Simulation summary

crystal  case  functional  remark  log10[r_uptake(bare Si)/r_uptake(Al2O3)] at 400 °C
bare Si(100)-p(2x2) slab with buckled dimers compared with an amorphous Al2O3 slab terminated by 7.2 OH per nm²  initial uptake of Si2H6 with no inhibitor, p_precursor = 10 Pa  transition-state theory on optB88-vdW//r2SCAN+rVV10 (no better than guessing on published processes)  r2SCAN+rVV10 missed its lab check on sticking probabilities; first steps on ideal surfaces, not a film's selectivity; one patch of a glass that a learned potential made; the slab has a lower form; this approach missed its lab check on selectivity  5.4